## gas-phase dissociative ionization e⁻ + GeMeF3 → GeF3 + CH3⁺ + 2 e⁻
ωB97M-V//ωB97X-D3(BJ) results
remark: not checked against measurements
thermochemical reaction threshold ΔE(0 K): 13.39 eV

## gas-phase DEA reaction CHF2CF2CHF2 + e⁻ → CHF2CFCHF2 + F⁻, parent molecule: 1,1,2,2,3,3-hexafluoropropane
r2SCAN-D4//ωB97X-D3(BJ) results
remark: not checked against measurements
thermochemical reaction threshold ΔE(0 K): 1.57 eV

## Cr⁺ + H⁻ ion-pair channel in gas-phase electron–CrH collisions
ωB97M-V//ωB97X-D3(BJ) results
remark: not checked against measurements
thermochemical reaction threshold ΔE(0 K): 8.26 eV

## electron-attachment-induced fragmentation of vapor-phase WO3 into WO2⁻ and neutral O
CCSD(T)//ωB97X-D3(BJ) results
remark: not checked against measurements; spin-contaminated
thermochemical reaction threshold ΔE(0 K): 4.05 eV

## neutral loss of SiH3 on electron ionization of gaseous Mg(SiH3)2 (products: Mg(SiH3)⁺ + SiH3 + 2 e⁻)
ωB97M-V//ωB97X-D3(BJ) results
remark: not checked against measurements
thermochemical reaction threshold ΔE(0 K): 8.93 eV

## reaction RuOCl(g) + e⁻ → RuO⁺(g) + Cl(g) + 2e⁻
ωB97M-V//ωB97X-D3(BJ) results
remark: not checked against measurements; a ground state's spin is unsure
thermochemical reaction threshold ΔE(0 K): 11.99 eV

## the gas-phase dissociative ionization e⁻ + BMe2(O2CH) → BMe(O2CH)⁺ + CH3 + 2 e⁻
B2GP-PLYP-D3(BJ)//ωB97X-D3(BJ) results
remark: not checked against measurements
thermochemical reaction threshold ΔE(0 K): 10.50 eV

## reaction ZrCl2(OH)2(g) + e⁻ → ZrCl2(OH)(g) + OH⁻(g)
r2SCAN-D4//ωB97X-D3(BJ) results
remark: not checked against measurements
thermochemical reaction threshold ΔE(0 K): 3.67 eV

## the gas-phase ion-pair formation e⁻ + GeH3(NHtBu) → GeH2(NHtBu)⁺ + H⁻ + e⁻
B2GP-PLYP-D3(BJ)//ωB97X-D3(BJ) results
remark: not checked against measurements
thermochemical reaction threshold ΔE(0 K): 9.11 eV

## gas-phase dissociative ionization e⁻ + Ru(Me-amd)(CO)2 → Ru(CO)2⁺ + Me-amd + 2 e⁻, Me-amd: N,N'-dimethylacetamidinato
r2SCAN-D4//ωB97X-D3(BJ) results
remark: not checked against measurements
thermochemical reaction threshold ΔE(0 K): 11.51 eV

## gas-phase dissociative ionization e⁻ + GaCl3(thf) → GaCl2(thf)⁺ + Cl + 2 e⁻, thf: tetrahydrofuran
PBE0-D3(BJ)//ωB97X-D3(BJ) results
remark: not checked against measurements
thermochemical reaction threshold ΔE(0 K): 10.75 eV

## gas-phase dissociative electron attachment e⁻ + BF3(PMe3) → BF3⁻ + PMe3
PBE0-D3(BJ)//ωB97X-D3(BJ) results
remark: not checked against measurements
thermochemical reaction threshold ΔE(0 K): 1.22 eV

## electron-attachment-induced dissociation of gaseous FeF into Fe⁻ and a neutral fluorine atom
ωB97M-V//ωB97X-D3(BJ) results
remark: not checked against measurements; unsure, as CCSD(T) disagrees; a ground state's spin is unsure
thermochemical reaction threshold ΔE(0 K): 4.38 eV

## reaction GaFCl(g) + e⁻ → GaCl⁺(g) + F(g) + 2e⁻
CCSD(T)//ωB97X-D3(BJ) results
remark: not checked against measurements
thermochemical reaction threshold ΔE(0 K): 13.01 eV

## the gas-phase dissociative ionization e⁻ + SiMeF2 → SiMeF + F⁺ + 2 e⁻
CCSD(T)//ωB97X-D3(BJ) results
remark: not checked against measurements
thermochemical reaction threshold ΔE(0 K): 22.50 eV

## gas-phase dissociative electron attachment e⁻ + AlH2(NMe3) → AlH2⁻ + NMe3
B2GP-PLYP-D3(BJ)//ωB97X-D3(BJ) results
remark: not checked against measurements
thermochemical reaction threshold ΔE(0 K): 0.26 eV